Simulation summary

According to rev-vdW-DF2, CH3N(CH)CH2CH(CH3)O adsorbed on Ni(111) has a minimum adsorbate–surface C–Ni distance of 1.95 Å, a minimum adsorbate–surface H–Ni distance of 1.67 Å, a minimum adsorbate–surface O–Ni distance of 1.95 Å, an intramolecular C–H bond length of the adsorbed species of 1.18 Å, a maximum C–N bond distance in the adsorbate of 1.46 Å and a longest C-C bond length in the adsorbate of 1.54 Å.